DFT results

Task: estimate the rev-vdW-DF2//r2SCAN+rVV10 result for HfCl4 adsorbed on a full inhibitor layer of benzotriazole (bound by benzotriazole + OH* → C6H4N3* + H2O; 2.1 per nm²) on amorphous SiO2 with 4.1 OH per nm² (1.45 nm² cell) (remark: not checked against measurements; one patch of a glass that a learned potential made; the slab has a lower form).
Answer: E_ads of the molecule (negative = bound) -0.91 eV

Task: estimate the rev-vdW-DF2//r2SCAN+rVV10 result for tricarbonyl(1,3-cyclohexadiene)ruthenium adsorbed on a full inhibitor layer of pyridine (bound by pyridine → pyridine*; 2.5 per nm²) on bare Ru(0001) (1.57 nm² cell) (remark: not checked against measurements; it binds more strongly between the inhibitors).
Answer: E_ads of the molecule (negative = bound) -0.57 eV

Q: What does ωB97M-V//r2SCAN+rVV10 give for tetrakis(dimethylamido)molybdenum adsorbed on amorphous Ta2O5 with 4.7 OH per nm² (1.27 nm² cell) (remark: not checked against measurements; one patch of a glass that a learned potential made; the slab has a lower form)?
A: The E_ads of the molecule (negative = bound) is -1.73 eV.

Q: What does optB88-vdW//r2SCAN+rVV10 give for MoO2Br2 adsorbed on a full inhibitor layer of (dimethylamino)trimethylsilane (bound by SiMe3(NMe2) → SiC5H14N* + ½ H2; 2.0 per nm²), less one molecule per cell, on clean Mo(110) (1.54 nm² cell) (remark: not checked against measurements)?
A: The E_ads of the molecule (negative = bound) is -5.35 eV.

Q: What does r2SCAN+rVV10 give for butanal adsorbed on β-Si3N4(0001) with 6.0 OH and 6.0 NH per nm² (1.50 nm² cell) (remark: not checked against measurements; the slab has a lower form)?
A: The E_ads of the molecule (negative = bound) is -0.78 eV.

Q: What does optB88-vdW//r2SCAN+rVV10 give for H2O adsorbed on a full inhibitor layer of 3-hexyne (bound by hexyne → C6H9* + ½ H2; 2.7 per nm²) on clean Cu(111) (1.48 nm² cell) (remark: r2SCAN+rVV10 missed its lab check on layers' densities and losses)?
A: The E_ads of the molecule (negative = bound) is -0.36 eV.

Task: estimate the rev-vdW-DF2//r2SCAN+rVV10 result for TiCl4 adsorbed on a full inhibitor layer of bis(dimethylamino)dimethylsilane (bound by SiMe2(NMe2)2 + H* → SiC4H12N* + C2H7N; 2.0 per nm²) on non-crystalline TiO₂ with 4.1 surface OH groups per square nanometer (1.46 nm² cell) (remark: not checked against measurements; one patch of a glass that a learned potential made).
Answer: E_ads of the molecule (negative = bound) -0.49 eV

Q: What does HSE06-D3(BJ)//r2SCAN+rVV10 give for trimethoxy(propyl)silane adsorbed on amorphous MoO3 with 4.1 OH per nm² (a model of molybdenum's native oxide) (1.46 nm² cell) (remark: not checked against measurements; one patch of a glass that a learned potential made)?
A: The E_ads of the molecule (negative = bound) is -1.09 eV.